Calculated properties

crystal	symmetry	system	functional	V/N [Å³/atom]
Ga2AlN3	I-4m2	-1.5% biaxial strain in the (110) plane	DFT-r2SCAN	10.9
Heusler VGaFe2	-	-	DFT-PBEsol	11.2